Calculated properties

KCrMo$_{2}$O$_{8}$ (space group No. 164) by r2SCAN+U -> m$_{e}$* 2.30 mₑ
GdPSe$_{2}$S$_{2}$ (space group No. 2) by r2SCAN+rVV10 -> m$_{e}$* 1.10 mₑ
FrAsH (space group No. 12) by r2SCAN+rVV10 -> m$_{e}$* 0.34 mₑ
C$_{2}$H$_{7}$ClN$_{4}$S (space group No. 14) by r2SCAN+rVV10 -> m$_{e}$* 5.80 mₑ
Sr3Sc2Bi4 (space group C2/m) by r2SCAN+rVV10 -> m$_{e}$* 2.70 mₑ
Fr$_{3}$Lu(PO$_{4}$)$_{2}$ (space group No. 164) by DFT-r2SCAN -> m$_{e}$* 0.39 mₑ
ordered K$_{0.5}$Na$_{0.5}$MgSb (space group No. 99) by r2SCAN+rVV10 -> m$_{e}$* 0.55 mₑ
AuInSe$_{2}$ (space group No. 5) by r2SCAN+rVV10 -> m$_{e}$* 0.36 mₑ
Sr2PdNpO6 (space group C2/m) by DFT-r2SCAN -> m$_{e}$* 1.50 mₑ
Sr$_{2}$FeN$_{2}$ (space group No. 12) by DFT-r2SCAN -> m$_{e}$* 1.30 mₑ
K$_{2}$CaSnSe$_{4}$ (space group No. 121) by r2SCAN+rVV10 -> m$_{e}$* 0.41 mₑ
Mg$_{3}$NpN$_{4}$ (space group No. 139) by DFT-r2SCAN -> m$_{e}$* 2.40 mₑ